First-principles data

formula, case, theory, result
an intermediate of the gas-phase ligand exchange NbCp(CO)4 + AlCl3 → NbCl(CO)4 + AlCpCl2, "singlet, with both the old and the new bonds", ωB97X-D3(BJ), length of the Nb–C bond that is cleaved in the reaction 2.72 Å; MBO of the Nb–C bond that breaks in the reaction 0.51; length of the Al–Cl bond that is cleaved in the reaction 2.19 Å; MBO of the Al–Cl bond that breaks in the reaction 0.82; Nb–Cl distance (bond formed in the reaction) 2.61 Å; MBO of the Nb–Cl bond that forms in the reaction 0.48
product complex of the gas-phase protolysis NbCp(CO)4 + HCl → NbCl(CO)4 + CpH, S = 0, ωB97X-D3(BJ), length of the Nb–C bond that is cleaved in the reaction 2.30 Å; MBO of the Nb–C bond that breaks in the reaction 2.50; length of the H–Cl bond that is cleaved in the reaction 2.73 Å; MBO of the H–Cl bond that breaks in the reaction 0.00; Nb–Cl distance (bond formed in the reaction) 2.55 Å; MBO of the Nb–Cl bond that forms in the reaction 0.95
intermediate of the gas-phase ligand exchange NbH3Cp2 + Al(CH3)3 → NbH3(CH3)Cp + Al(CH3)2Cp, "singlet spin state, old bonds retained alongside the new", ωB97X-D3(BJ), length of the Nb–C bond that is cleaved in the reaction 2.72 Å; MBO of the Nb–C bond that breaks in the reaction 0.56; length of the Al–C bond that is cleaved in the reaction 2.00 Å; MBO of the Al–C bond that breaks in the reaction 0.75; Nb–C distance (bond formed in the reaction) 2.48 Å; MBO of the Nb–C bond that forms in the reaction 0.45